Within PBEsol, the band of the bend of OH bonded to Si (mixed with the Si-O stretch of OH bonded to Si; motion of the slab's own bonds; one mode per cell) at the reacting site before the step O-H* + Ru(EtCp)(dmpd) → O-Ru(EtCp)* + Hdmpd (dmpd = 2,4-dimethylpentadienyl) on α-cristobalite SiO2(101) with a single-silanol density of 4.9 nm⁻² (1.6 nm² cell) (remark: such values missed their lab check in r2SCAN+rVV10) is found to have an ω_harm of 991 1/cm.